Task: estimate the r2SCAN molecular dynamics result for the recoil ejection of Au from the surface of bare (100) face of Au (outermost Au atom (8 Au–Au bonds to the surface) given a recoil energy of 4.465 eV along the outward normal, 1.35 nm² cell, 0 K, single trajectory).
Answer: rise of the Au (at 262.35 fs) 3.52 Å and rise of the Au (at 346.35 fs) 4.03 Å